Relaxed structures from a DFT study of W substituting for Cu at the (112)[1-10] symmetric tilt grain boundary in θ-CuAl2

They can include metastable forms and reference structures, such as a clean host or a free molecule. Learned potentials proposed many of the starting structures, and made any amorphous part.

A periodic cell (Al92Cu45W), relaxed in r2SCAN with the first 26 atoms held:
138
Lattice="8.4873 4.8752 0 0 9.7504 0 0 0 24.1337" pbc="T T T"
Cu 2.206 10.492 0.028
Al 5.259 6.214 0.235
Cu 5.397 8.657 0.212
Al 5.373 11.349 0.301
Al 1.018 3.475 0.866
Al 1.043 8.431 1.056
Cu 7.33 7.245 1.544
Cu 3.241 7.186 1.645
Cu 7.439 12.091 1.563
Cu 3.236 2.311 1.651
Al 3.938 4.649 1.85
Al 6.684 4.675 1.794
Al 3.839 9.618 1.832
Al 6.823 9.653 1.849
Cu 1.075 7.252 22.241
Cu 5.279 7.357 22.188
Al 4.603 9.841 22.171
Cu 5.276 12.266 22.185
Cu 1.073 2.346 22.286
Al 7.438 8.477 22.813
Al 7.352 13.242 23.09
Al 3.236 3.047 23.456
Al 3.141 7.976 23.458
Al 8.261 5.855 23.911
Al 8.46 10.733 23.936
Cu 2.489 5.522 24.067
Al 1.101 1.107 2.403
Al 1.147 5.879 2.391
Al 5.332 7.298 3.086
Al 5.354 12.136 3.068
Cu 7.472 6.05 3.733
Al 2.444 3.545 3.831
Cu 3.253 6.009 3.811
Al 2.457 8.409 3.828
Al 8.279 8.437 3.761
Cu 3.243 10.905 3.831
Cu 7.508 10.942 3.789
Al 8.277 13.339 3.759
Al 5.379 4.74 4.457
Al 5.377 9.618 4.457
Al 1.127 1.24 5.213
Al 1.151 6.113 5.215
Cu 7.51 4.856 5.828
Al 6.75 7.299 5.845
Cu 7.518 9.742 5.844
Al 4.035 2.395 5.89
Cu 3.272 4.831 5.904
Al 4.033 7.262 5.889
Cu 3.261 9.695 5.885
Al 6.747 12.179 5.868
Al 1.163 3.592 6.526
Al 1.139 8.461 6.522
Al 5.417 4.914 7.288
Al 5.381 9.802 7.265
Al 8.341 6.165 7.862
Cu 7.538 8.568 7.899
Al 2.494 10.968 7.946
Cu 7.548 13.412 7.936
Cu 3.29 3.644 8.002
Al 2.503 6.082 7.995
Cu 3.255 8.502 7.972
Al 8.314 11.038 7.957
Al 5.411 7.28 8.584
Al 5.413 12.147 8.594
Al 1.172 3.848 9.35
Al 1.151 8.653 9.354
Al 6.941 5.046 9.845
Al 6.724 9.848 9.826
Al 4.144 4.827 10.02
Cu 7.564 7.447 10.039
Al 3.888 9.706 10.034
Cu 3.229 2.386 10.088
Cu 3.28 7.261 10.097
Cu 7.431 12.231 10.207
Al 1.173 1.427 11.046
Al 1.158 6.226 10.988
Al 5.5 6.845 11.3
Al 5.231 11.509 11.395
Al 0.002 3.906 11.854
Al 0.085 8.821 11.865
W 5.934 4.24 12.045
Cu 6.032 9.209 12.123
Cu 3.393 5.869 12.246
Al 3.182 8.334 12.3
Al 3.171 3.295 12.372
Al 7.423 11.256 12.88
Al 7.366 6.168 13.22
Cu 1.03 2.517 13.582
Cu 1.09 7.397 13.614
Cu 5.188 7.413 13.71
Al 1.657 4.997 13.824
Al 1.735 9.904 13.831
Cu 5.164 12.214 13.836
Al 4.435 9.921 13.98
Al 4.502 4.97 14.168
Al 7.292 8.739 14.442
Al 7.266 13.512 14.491
Al 3.062 2.459 15.172
Al 3.115 7.31 15.164
Al 0.212 1.294 15.824
Cu 0.939 3.702 15.817
Al 0.215 6.177 15.801
Cu 0.954 8.568 15.799
Cu 5.199 8.585 15.916
Al 6.021 11.042 15.937
Cu 5.222 3.66 16.02
Al 6.034 6.219 15.989
Al 3.083 9.849 16.546
Al 3.091 4.982 16.567
Al 7.338 8.524 17.278
Al 7.356 13.387 17.313
Al 1.739 2.454 17.915
Cu 0.981 4.886 17.921
Al 1.722 7.332 17.912
Cu 0.975 9.772 17.907
Cu 5.217 4.922 18.03
Al 4.434 7.36 17.998
Cu 5.224 9.798 18
Al 4.431 12.222 18.042
Al 7.354 6.176 18.605
Al 7.358 11.039 18.595
Al 3.104 4.835 19.393
Al 3.096 9.72 19.358
Cu 0.979 1.222 20.014
Al 0.19 3.598 19.993
Cu 0.982 6.098 20.003
Al 0.206 8.489 20.002
Al 6.03 3.672 20.077
Cu 5.238 6.147 20.078
Al 6.016 8.55 20.067
Cu 5.251 10.994 20.087
Al 3.114 2.485 20.695
Al 3.113 7.384 20.683
Al 7.371 5.943 21.389
Al 7.39 10.923 21.406
Al 1.716 4.743 21.911
Al 1.749 9.654 21.923
Al 4.532 4.928 22.093

A periodic cell (Al92Cu45W), relaxed in r2SCAN with the first 26 atoms held:
138
Lattice="8.4873 4.8752 0 0 9.7504 0 0 0 24.1337" pbc="T T T"
Cu 2.206 10.492 0.028
Al 5.259 6.214 0.235
Cu 5.397 8.657 0.212
Al 5.373 11.349 0.301
Al 1.018 3.475 0.866
Al 1.043 8.431 1.056
Cu 7.33 7.245 1.544
Cu 3.241 7.186 1.645
Cu 7.439 12.091 1.563
Cu 3.236 2.311 1.651
Al 3.938 4.649 1.85
Al 6.684 4.675 1.794
Al 3.839 9.618 1.832
Al 6.823 9.653 1.849
Cu 1.075 7.252 22.241
Cu 5.279 7.357 22.188
Al 4.603 9.841 22.171
Cu 5.276 12.266 22.185
Cu 1.073 2.346 22.286
Al 7.438 8.477 22.813
Al 7.352 13.242 23.09
Al 3.236 3.047 23.456
Al 3.141 7.976 23.458
Al 8.261 5.855 23.911
Al 8.46 10.733 23.936
Cu 2.489 5.522 24.067
Al 1.084 1.108 2.398
Al 1.132 5.874 2.382
Al 5.324 7.301 3.071
Al 5.356 12.131 3.067
Cu 7.452 6.053 3.736
Al 2.424 3.541 3.812
Cu 3.233 6.015 3.795
Al 2.442 8.417 3.808
Al 8.259 8.434 3.777
Cu 3.227 10.91 3.806
Cu 7.503 10.933 3.796
Al 8.26 13.337 3.757
Al 5.356 4.743 4.445
Al 5.375 9.621 4.443
Al 1.101 1.243 5.195
Al 1.132 6.098 5.209
Cu 7.476 4.859 5.821
Al 4.044 7.273 5.827
Al 6.699 12.185 5.842
Al 4.015 2.406 5.869
Cu 3.241 4.81 5.869
Al 6.733 7.288 5.874
Cu 3.26 9.728 5.853
Cu 7.5 9.715 5.868
Al 1.103 8.473 6.435
Al 1.125 3.556 6.519
Al 5.354 4.929 7.291
Al 5.411 9.809 7.267
Al 2.52 6.111 7.855
Cu 3.249 8.516 7.87
Al 2.473 10.995 7.911
Al 8.275 11.049 7.862
Cu 7.468 13.457 7.927
Cu 3.264 3.643 7.987
Al 8.223 6.122 7.964
Cu 7.517 8.493 7.965
Al 5.414 7.278 8.591
Al 5.4 12.156 8.629
Al 1.131 8.872 9.151
Al 1.142 3.437 9.291
Al 4.146 9.793 9.802
Al 6.946 9.855 9.909
Al 6.735 4.899 10.043
Cu 3.231 7.458 9.987
Cu 3.303 2.331 10.101
Al 3.84 4.822 10.109
Cu 7.533 12.285 10.099
Al 1.164 6.052 10.178
Cu 7.513 7.336 10.341
Al 1.284 1.314 11.195
Al 5.266 6.731 11.311
Al 5.376 11.624 11.415
Al 0.856 8.292 11.662
Al 0.39 4.144 11.909
Cu 6.317 9.101 12.122
Al 3.507 8.643 12.17
W 2.817 6.104 12.257
Cu 6.945 13.436 12.29
Al 3.108 3.328 12.361
Al 7.469 6.137 12.871
Al 7.329 11.071 13.364
Al 4.802 5.001 13.633
Cu 1.04 2.457 13.656
Cu 5.257 7.423 13.653
Cu 0.941 7.34 13.846
Cu 5.199 12.342 13.756
Al 1.841 9.888 13.88
Al 4.634 9.984 13.975
Al 1.765 4.926 14.183
Al 7.386 8.532 14.479
Al 7.381 13.645 14.639
Al 3.154 7.253 14.976
Al 3.118 2.453 15.184
Al 0.212 1.26 15.863
Cu 0.963 3.629 15.945
Cu 5.201 3.776 15.897
Al 5.987 6.178 15.881
Cu 1.045 8.568 15.89
Cu 5.231 8.553 15.891
Al 0.154 6.168 15.989
Al 5.99 11.111 15.965
Al 3.129 9.839 16.531
Al 3.11 5.033 16.632
Al 7.328 8.501 17.31
Al 7.349 13.401 17.362
Al 1.769 2.433 17.975
Cu 0.981 4.872 17.999
Cu 5.238 4.916 18.009
Al 1.775 7.319 17.982
Al 4.473 7.352 17.981
Cu 1.004 9.755 17.951
Cu 5.225 9.792 17.981
Al 4.465 12.248 17.986
Al 7.367 6.167 18.61
Al 7.365 11.027 18.618
Al 3.121 4.846 19.409
Al 3.123 9.714 19.374
Cu 0.996 1.214 20.03
Al 0.182 3.586 20.03
Cu 0.983 6.099 20.048
Al 0.205 8.479 20.032
Al 6.03 3.67 20.065
Cu 5.25 6.139 20.071
Al 6.014 8.552 20.072
Cu 5.247 10.996 20.076
Al 3.12 2.487 20.705
Al 3.126 7.375 20.701
Al 7.374 5.943 21.39
Al 7.38 10.925 21.419
Al 1.717 4.739 21.927
Al 1.753 9.652 21.935
Al 4.538 4.928 22.094

A periodic cell (Al92Cu45W), relaxed in r2SCAN with the first 26 atoms held:
138
Lattice="8.4873 4.8752 0 0 9.7504 0 0 0 24.1337" pbc="T T T"
Cu 2.206 10.492 0.028
Al 5.259 6.214 0.235
Cu 5.397 8.657 0.212
Al 5.373 11.349 0.301
Al 1.018 3.475 0.866
Al 1.043 8.431 1.056
Cu 7.33 7.245 1.544
Cu 3.241 7.186 1.645
Cu 7.439 12.091 1.563
Cu 3.236 2.311 1.651
Al 3.938 4.649 1.85
Al 6.684 4.675 1.794
Al 3.839 9.618 1.832
Al 6.823 9.653 1.849
Cu 1.075 7.252 22.241
Cu 5.279 7.357 22.188
Al 4.603 9.841 22.171
Cu 5.276 12.266 22.185
Cu 1.073 2.346 22.286
Al 7.438 8.477 22.813
Al 7.352 13.242 23.09
Al 3.236 3.047 23.456
Al 3.141 7.976 23.458
Al 8.261 5.855 23.911
Al 8.46 10.733 23.936
Cu 2.489 5.522 24.067
Al 1.086 1.112 2.398
Al 1.131 5.873 2.387
Al 5.319 7.283 3.081
Al 5.351 12.12 3.081
Cu 7.452 6.039 3.736
Al 8.26 13.319 3.749
Al 2.41 3.515 3.82
Cu 3.216 5.991 3.811
Al 2.438 8.395 3.83
Al 8.245 8.424 3.78
Cu 3.229 10.883 3.832
Cu 7.498 10.914 3.784
Al 5.336 4.735 4.439
Al 5.356 9.595 4.456
Al 1.103 1.215 5.195
Al 1.099 6.067 5.237
Cu 7.468 4.829 5.805
Al 6.698 7.271 5.834
Al 6.725 12.152 5.823
Al 4.014 2.352 5.913
Cu 3.207 4.77 5.886
Al 4.004 7.215 5.893
Cu 3.238 9.665 5.891
Cu 7.463 9.72 5.87
Al 1.089 3.544 6.531
Al 1.11 8.449 6.484
Al 5.328 4.897 7.241
Al 5.329 9.741 7.29
Al 8.266 6.138 7.861
Cu 7.462 8.47 7.915
Cu 7.474 13.427 7.878
Cu 3.231 3.569 7.982
Al 2.459 6.022 7.958
Cu 3.207 8.431 7.971
Al 2.443 10.909 7.971
Al 8.277 10.999 7.951
Al 5.357 7.212 8.624
Al 5.327 12.098 8.626
Al 1.075 3.619 9.327
Al 1.114 8.676 9.323
Al 6.685 4.999 9.837
Al 6.695 9.855 9.793
Al 3.889 9.68 10.027
Cu 3.153 2.339 10.116
Al 3.809 4.771 10.085
Cu 3.245 7.254 10.112
Cu 7.391 7.376 10.173
W 7.45 12.303 10.2
Al 1.083 6.062 10.597
Al 1.121 1.488 11.197
Al 5.33 6.614 11.44
Al 5.222 11.612 11.384
Al 0.248 8.847 11.906
Al 8.439 8.802 11.868
Cu 5.863 9.066 11.923
Cu 6.272 4.192 12.137
Cu 3.028 5.937 12.229
Al 3.209 8.376 12.336
Al 3.093 3.292 12.377
Al 7.526 11.307 12.729
Al 7.418 6.236 13.191
Cu 1.029 2.582 13.662
Cu 1.176 7.463 13.72
Cu 5.218 12.362 13.744
Cu 5.238 7.492 13.754
Al 1.562 5.039 13.861
Al 4.619 5.056 13.89
Al 1.808 9.99 13.887
Al 4.548 10.03 13.88
Al 7.335 8.879 14.414
Al 7.395 13.525 14.493
Al 3.123 2.558 15.163
Al 3.177 7.39 15.225
Al 0.232 1.349 15.851
Cu 0.98 3.764 15.853
Cu 5.248 3.78 15.912
Al 0.23 6.257 15.878
Al 6.025 6.261 15.899
Cu 1.038 8.645 15.863
Cu 5.265 8.691 15.888
Al 6.049 11.146 15.897
Al 3.126 5.053 16.546
Al 3.14 9.956 16.551
Al 7.371 8.567 17.285
Al 7.384 13.441 17.297
Al 1.776 2.506 17.934
Cu 1.011 4.943 17.941
Cu 1.007 9.826 17.937
Cu 5.256 4.968 17.98
Al 1.776 7.382 17.956
Al 4.49 7.413 17.968
Cu 5.26 9.855 17.988
Al 4.479 12.282 17.98
Al 7.38 6.225 18.6
Al 7.385 11.092 18.606
Al 3.133 4.867 19.375
Al 3.13 9.751 19.367
Cu 1.003 1.253 20.023
Al 0.199 3.63 19.993
Cu 1.002 6.128 20.024
Al 0.212 8.516 20.009
Al 6.035 3.698 20.059
Cu 5.257 6.165 20.056
Al 6.03 8.58 20.068
Cu 5.26 11.027 20.078
Al 3.128 2.516 20.694
Al 3.128 7.405 20.684
Al 7.381 5.949 21.381
Al 7.394 10.925 21.407
Al 1.722 4.751 21.914
Al 1.754 9.661 21.927
Al 4.542 4.931 22.082

A periodic cell (Al92Cu45W), relaxed in r2SCAN with the first 26 atoms held:
138
Lattice="8.4873 4.8752 0 0 9.7504 0 0 0 24.1337" pbc="T T T"
Cu 2.206 10.492 0.028
Al 5.259 6.214 0.235
Cu 5.397 8.657 0.212
Al 5.373 11.349 0.301
Al 1.018 3.475 0.866
Al 1.043 8.431 1.056
Cu 7.33 7.245 1.544
Cu 3.241 7.186 1.645
Cu 7.439 12.091 1.563
Cu 3.236 2.311 1.651
Al 3.938 4.649 1.85
Al 6.684 4.675 1.794
Al 3.839 9.618 1.832
Al 6.823 9.653 1.849
Cu 1.075 7.252 22.241
Cu 5.279 7.357 22.188
Al 4.603 9.841 22.171
Cu 5.276 12.266 22.185
Cu 1.073 2.346 22.286
Al 7.438 8.477 22.813
Al 7.352 13.242 23.09
Al 3.236 3.047 23.456
Al 3.141 7.976 23.458
Al 8.261 5.855 23.911
Al 8.46 10.733 23.936
Cu 2.489 5.522 24.067
Al 1.089 1.113 2.407
Al 1.133 5.879 2.388
Al 5.32 7.3 3.084
Al 5.349 12.133 3.076
Cu 7.453 6.053 3.735
Al 2.423 3.541 3.829
Cu 3.23 6.009 3.808
Al 2.442 8.413 3.825
Al 8.257 8.436 3.787
Cu 3.225 10.902 3.833
Cu 7.495 10.936 3.788
Al 8.257 13.34 3.761
Al 5.351 4.746 4.451
Al 5.353 9.619 4.465
Al 1.099 1.247 5.211
Al 1.118 6.105 5.217
Cu 7.48 4.872 5.823
Al 6.702 12.179 5.841
Al 3.993 2.392 5.908
Cu 3.227 4.82 5.901
Al 3.999 7.261 5.886
Al 6.717 7.302 5.87
Cu 3.23 9.707 5.895
Cu 7.474 9.734 5.86
Al 1.108 8.459 6.51
Al 1.104 3.58 6.55
Al 5.351 4.932 7.268
Al 5.358 9.799 7.304
Al 8.281 6.168 7.925
Al 8.283 11.059 7.908
Cu 7.474 13.435 7.892
Cu 3.214 3.647 8.006
Al 2.454 6.092 7.978
Cu 3.24 8.503 7.969
Cu 7.5 8.567 7.959
Al 2.465 10.958 7.995
Al 5.37 7.272 8.592
Al 5.346 12.15 8.583
Al 1.101 8.654 9.29
Al 1.102 3.854 9.399
Al 6.731 5.017 9.812
Al 6.821 9.927 9.887
Al 3.961 9.698 10.032
Cu 3.23 2.365 10.099
Al 3.921 4.788 10.106
Cu 3.216 7.262 10.076
Cu 7.39 12.34 10.102
Cu 7.414 7.418 10.163
Al 1.112 1.401 10.894
Al 0.993 6.338 11.043
Al 5.324 6.723 11.349
Al 5.302 11.62 11.379
Al 0.145 8.847 11.807
Al 0.046 3.916 11.907
Cu 6.17 4.205 12.01
Cu 6.016 9.114 12.027
Cu 3.148 5.922 12.254
Al 3.196 8.389 12.29
Al 3.115 3.245 12.356
Al 7.444 6.254 12.981
Al 7.381 11.055 13.176
W 1.137 7.371 13.612
Cu 1.04 2.535 13.655
Cu 5.239 7.426 13.72
Cu 5.231 12.324 13.713
Al 4.682 4.987 13.898
Al 1.779 9.948 13.866
Al 4.564 9.975 13.921
Al 1.774 4.927 13.993
Al 7.411 13.556 14.406
Al 7.353 8.619 14.501
Al 3.14 2.476 15.113
Al 3.184 7.304 15.253
Al 0.237 6.18 15.84
Al 0.221 1.305 15.885
Cu 1.012 3.646 15.913
Cu 5.307 3.704 15.904
Al 6.027 6.206 15.897
Cu 1.027 8.627 15.879
Cu 5.239 8.608 15.905
Al 6.051 11.062 15.919
Al 3.152 4.949 16.582
Al 3.149 9.904 16.569
Al 7.372 8.524 17.3
Al 7.387 13.425 17.312
Cu 1.014 4.912 17.941
Al 1.794 2.461 17.974
Cu 5.256 4.917 17.983
Al 1.752 7.344 17.969
Al 4.474 7.364 17.961
Cu 1.014 9.777 17.956
Cu 5.268 9.803 17.999
Al 4.491 12.234 17.972
Al 7.375 6.185 18.613
Al 7.4 11.049 18.592
Al 3.134 4.832 19.388
Al 3.141 9.733 19.378
Cu 1.001 1.23 20.025
Al 0.203 3.61 20
Cu 1.005 6.099 20.029
Al 0.216 8.489 20.028
Al 6.044 3.673 20.05
Cu 5.252 6.139 20.054
Al 6.033 8.552 20.074
Cu 5.272 11.004 20.079
Al 3.13 2.491 20.702
Al 3.129 7.384 20.681
Al 7.376 5.938 21.39
Al 7.398 10.92 21.408
Al 1.722 4.741 21.921
Al 1.759 9.66 21.931
Al 4.54 4.927 22.082

A periodic cell (Al92Cu45W), relaxed in r2SCAN with the first 26 atoms held:
138
Lattice="8.4873 4.8752 0 0 9.7504 0 0 0 24.1337" pbc="T T T"
Cu 2.206 10.492 0.028
Al 5.259 6.214 0.235
Cu 5.397 8.657 0.212
Al 5.373 11.349 0.301
Al 1.018 3.475 0.866
Al 1.043 8.431 1.056
Cu 7.33 7.245 1.544
Cu 3.241 7.186 1.645
Cu 7.439 12.091 1.563
Cu 3.236 2.311 1.651
Al 3.938 4.649 1.85
Al 6.684 4.675 1.794
Al 3.839 9.618 1.832
Al 6.823 9.653 1.849
Cu 1.075 7.252 22.241
Cu 5.279 7.357 22.188
Al 4.603 9.841 22.171
Cu 5.276 12.266 22.185
Cu 1.073 2.346 22.286
Al 7.438 8.477 22.813
Al 7.352 13.242 23.09
Al 3.236 3.047 23.456
Al 3.141 7.976 23.458
Al 8.261 5.855 23.911
Al 8.46 10.733 23.936
Cu 2.489 5.522 24.067
Al 1.085 1.1 2.403
Al 1.133 5.883 2.383
Al 5.326 7.29 3.093
Al 5.342 12.121 3.068
Cu 7.454 6.03 3.733
Al 2.418 3.525 3.831
Cu 3.238 5.997 3.815
Al 2.43 8.392 3.821
Al 8.254 8.421 3.768
Cu 3.208 10.885 3.829
Cu 7.49 10.932 3.791
Al 8.25 13.33 3.763
Al 5.354 4.719 4.447
Al 5.336 9.615 4.45
Al 1.08 1.206 5.227
Al 1.123 6.086 5.2
Al 6.734 7.275 5.829
Cu 7.464 9.707 5.829
Al 6.693 12.159 5.843
Al 4 2.349 5.901
Cu 3.234 4.784 5.893
Cu 7.471 4.854 5.851
Al 4.013 7.23 5.91
Cu 3.209 9.667 5.886
Al 1.102 3.574 6.498
Al 1.094 8.424 6.509
Al 5.335 4.866 7.264
Al 5.331 9.788 7.268
Cu 7.471 8.559 7.892
Al 8.289 11.035 7.858
Cu 7.46 13.363 7.912
Cu 3.199 3.575 7.985
Al 2.464 6.038 7.988
Al 8.26 6.119 7.979
Cu 3.236 8.453 7.968
Al 2.449 10.909 7.975
Al 5.317 7.208 8.594
Al 5.36 12.113 8.636
Al 1.092 3.764 9.339
Al 1.093 8.596 9.271
Al 6.656 4.954 9.825
Al 6.788 9.932 9.864
Al 3.929 9.682 10.017
Cu 3.251 2.349 10.112
Al 3.819 4.758 10.108
Cu 3.155 7.266 10.111
W 7.395 7.421 10.2
Cu 7.404 12.309 10.207
Al 1.125 1.28 10.662
Al 1.02 6.23 10.85
Al 5.264 6.66 11.392
Al 5.263 11.581 11.424
Al 0.262 8.788 11.822
Al 0.09 3.966 11.949
Cu 5.998 9.114 12.021
Cu 6.309 4.091 12.1
Cu 3.082 5.969 12.278
Al 3.207 8.422 12.312
Al 3.087 3.227 12.395
Al 7.564 6.351 12.723
Al 7.459 11.171 13.025
Cu 1.165 7.41 13.633
Cu 5.22 7.467 13.746
Cu 1.056 2.605 13.766
Al 1.77 10.023 13.818
Cu 5.248 12.345 13.755
Al 4.684 5.04 13.857
Al 4.548 9.997 13.909
Al 1.707 5.002 13.966
Al 7.409 13.674 14.413
Al 7.355 8.711 14.482
Al 3.156 2.534 15.191
Al 3.152 7.381 15.191
Cu 1.018 8.647 15.796
Al 0.221 1.346 15.861
Cu 1.006 3.747 15.928
Cu 5.278 3.784 15.899
Al 0.242 6.242 15.855
Al 6.038 6.258 15.899
Cu 5.247 8.658 15.901
Al 6.056 11.123 15.893
Al 3.13 9.928 16.536
Al 3.146 5.057 16.563
Al 7.366 8.566 17.307
Al 7.397 13.431 17.27
Al 1.771 7.385 17.927
Cu 1.012 9.81 17.924
Al 1.791 2.49 17.967
Cu 1.014 4.949 17.96
Cu 5.263 4.958 17.981
Al 4.487 7.399 17.975
Cu 5.258 9.849 17.984
Al 4.494 12.278 17.968
Al 7.387 6.208 18.596
Al 7.382 11.097 18.606
Al 3.14 4.87 19.384
Al 3.128 9.742 19.359
Cu 1.002 1.244 20.026
Al 0.202 3.627 20.006
Cu 1.006 6.131 20.023
Al 0.214 8.513 19.997
Al 6.041 3.691 20.056
Cu 5.262 6.161 20.059
Al 6.028 8.578 20.071
Cu 5.258 11.022 20.075
Al 3.125 2.511 20.691
Al 3.135 7.405 20.688
Al 7.381 5.936 21.384
Al 7.394 10.936 21.404
Al 1.724 4.752 21.917
Al 1.757 9.658 21.925
Al 4.545 4.93 22.082

A periodic cell (Al92Cu45W), relaxed in r2SCAN with the first 26 atoms held:
138
Lattice="8.4873 4.8752 0 0 9.7504 0 0 0 24.1337" pbc="T T T"
Cu 2.206 10.492 0.028
Al 5.259 6.214 0.235
Cu 5.397 8.657 0.212
Al 5.373 11.349 0.301
Al 1.018 3.475 0.866
Al 1.043 8.431 1.056
Cu 7.33 7.245 1.544
Cu 3.241 7.186 1.645
Cu 7.439 12.091 1.563
Cu 3.236 2.311 1.651
Al 3.938 4.649 1.85
Al 6.684 4.675 1.794
Al 3.839 9.618 1.832
Al 6.823 9.653 1.849
Cu 1.075 7.252 22.241
Cu 5.279 7.357 22.188
Al 4.603 9.841 22.171
Cu 5.276 12.266 22.185
Cu 1.073 2.346 22.286
Al 7.438 8.477 22.813
Al 7.352 13.242 23.09
Al 3.236 3.047 23.456
Al 3.141 7.976 23.458
Al 8.261 5.855 23.911
Al 8.46 10.733 23.936
Cu 2.489 5.522 24.067
Al 1.083 1.109 2.397
Al 1.129 5.882 2.381
Al 5.32 7.305 3.073
Al 5.345 12.139 3.067
Cu 7.447 6.058 3.73
Al 2.414 3.554 3.813
Cu 3.223 6.028 3.798
Al 2.433 8.429 3.824
Al 8.252 8.441 3.785
Cu 3.219 10.913 3.814
Cu 7.489 10.945 3.78
Al 8.259 13.345 3.759
Al 5.343 4.761 4.44
Al 5.345 9.624 4.455
Al 1.097 1.259 5.202
Al 1.104 6.133 5.211
Cu 7.473 4.883 5.814
Al 6.696 7.307 5.847
Cu 7.463 9.741 5.843
Al 6.696 12.193 5.823
Al 3.993 2.425 5.861
Cu 3.218 4.856 5.868
Al 3.991 7.293 5.882
Cu 3.229 9.733 5.878
Al 1.096 3.62 6.531
Al 1.11 8.506 6.532
Al 5.345 4.961 7.261
Al 5.343 9.826 7.291
Cu 3.208 3.695 7.938
Al 8.257 6.148 7.912
Cu 7.482 8.559 7.93
Al 2.438 11.003 7.934
Al 8.274 11.021 7.874
Cu 7.478 13.461 7.872
Al 2.45 6.134 7.951
Cu 3.208 8.553 7.963
Al 5.347 12.201 8.513
Al 5.342 7.303 8.556
Al 1.094 3.867 9.396
Al 1.086 8.781 9.419
Al 6.723 4.975 9.906
Al 6.715 9.894 9.866
Cu 7.535 12.266 9.93
Cu 3.175 2.489 10.008
Al 3.882 4.936 10.041
Al 3.908 9.845 10.011
Cu 7.533 7.333 10.05
Cu 3.118 7.352 10.076
Al 1.202 1.369 10.984
Al 0.98 6.267 11.011
Al 5.349 7.25 11.218
Al 5.376 11.997 11.17
Al 8.195 8.773 11.905
Cu 5.441 4.834 12.017
Cu 5.591 9.654 12.105
Al 7.638 13.269 12.157
Al 3.155 3.267 12.345
Cu 3.181 6.083 12.308
Al 3.111 8.526 12.268
Al 7.402 6.218 12.773
Al 7.42 10.895 13.447
Cu 0.986 2.509 13.544
Cu 1.099 7.361 13.513
Cu 5.177 7.403 13.646
Al 1.332 9.836 13.621
W 5.364 12.356 13.682
Al 1.503 4.936 13.755
Al 4.265 10.035 14.121
Al 4.33 4.994 14.191
Al 7.335 8.409 14.535
Al 7.341 13.708 14.723
Al 3.123 2.481 15.141
Al 3.118 7.316 15.114
Al 0.274 1.26 15.844
Cu 1.028 3.639 15.838
Cu 1.025 8.528 15.822
Al 0.307 6.133 15.896
Cu 5.219 8.547 15.901
Al 6.084 11.054 15.934
Cu 5.247 3.716 16.042
Al 6.048 6.207 16.008
Al 3.099 5.008 16.636
Al 3.105 9.845 16.584
Al 7.361 8.503 17.299
Al 7.404 13.381 17.422
Al 1.797 2.433 17.93
Cu 0.999 4.845 17.95
Al 1.788 7.315 17.946
Cu 1.024 9.752 17.937
Al 4.47 7.359 18.014
Cu 5.247 9.79 17.988
Cu 5.25 4.917 18.056
Al 4.493 12.225 18.059
Al 7.393 6.175 18.633
Al 7.371 11.001 18.603
Al 3.125 4.837 19.418
Al 3.14 9.701 19.387
Cu 1.016 1.211 20.024
Al 0.202 3.579 20.009
Cu 0.992 6.083 20.016
Al 0.221 8.475 20.012
Al 6.052 3.669 20.102
Cu 5.259 6.143 20.086
Al 6.029 8.55 20.075
Cu 5.269 10.987 20.094
Al 3.13 2.479 20.7
Al 3.123 7.369 20.701
Al 7.389 5.94 21.395
Al 7.398 10.919 21.413
Al 1.722 4.74 21.92
Al 1.753 9.65 21.932
Al 4.539 4.93 22.103
